First-principles data

According to PBEsol, RaI$_4$ [P$\bar{1}$, #2] has a transverse speed of sound in a polycrystal of 0.973 km/s and an elastic Debye temperature of 92.98 K. At the PET-MAD-S 1.6+D3(BJ) (machine-learned potential) level, Zn$_3$CdSn$_4$As$_6$Sb$_2$ [P1, #1] shows a transverse speed of sound in a polycrystal of 2.218 km/s and an elastic Debye temperature of 245.3 K. At the PBEsol level, B4PAsSb2 [R3m] shows a transverse speed of sound in a polycrystal of 4.414 km/s and an elastic Debye temperature of 584.6 K. At the SevenNet-0 (machine-learned potential) level, Sc$_4$CuAuAg$_6$ [I4mm, #107] shows a transverse speed of sound in a polycrystal of 1.733 km/s and an elastic Debye temperature of 219.6 K. At the MACE-MPA-0 (machine-learned potential) level, TaV$_3$Pt$_8$Ni$_4$ [I222, #23] shows a transverse speed of sound in a polycrystal of 2.562 km/s and an elastic Debye temperature of 353.2 K. According to rigid-ion Morse (force field), BaSr$_2$Mg$_3$O$_6$ [C2, #5] has a transverse speed of sound in a polycrystal of 2.373 km/s and an elastic Debye temperature of 314.2 K. At the PBEsol level, CoRhF6 [R-3] shows a transverse speed of sound in a polycrystal of 2.707 km/s and an elastic Debye temperature of 388.1 K. At the PET-OMat-S (machine-learned potential) level, Ba3Sr2CaPd3Ag3 [C2] shows a transverse speed of sound in a polycrystal of 1.573 km/s and an elastic Debye temperature of 165.7 K. At the PET-OMat-S (machine-learned potential) level, Ta$_2$Nb$_2$Cr$_3$ [P3m1, #156] shows a transverse speed of sound in a polycrystal of 2.765 km/s and an elastic Debye temperature of 369.6 K. At the PBEsol level, TiCo2Al2 [R3m] shows a transverse speed of sound in a polycrystal of 2.601 km/s and an elastic Debye temperature of 371.5 K. According to PET-MAD-S 1.6 (machine-learned potential), LaIr$_2$SiGe [I2$_1$2$_1$2$_1$, #24] has a transverse speed of sound in a polycrystal of 2.155 km/s and an elastic Debye temperature of 273.7 K. At the PET-MAD-S 1.6 (machine-learned potential) level, Cd$_2$Pb$_4$Sn$_6$Te$_{10}$SeS [P1, #1] shows a transverse speed of sound in a polycrystal of 1.443 km/s and an elastic Debye temperature of 150.2 K.